Crystal, Symmetry, Theory, Largest on-site spin moment (sphere-integrated) [Bohr magnetons]
Hf₂VNi, "P4/mmm, no. 123", DFT (r2SCAN), 2.17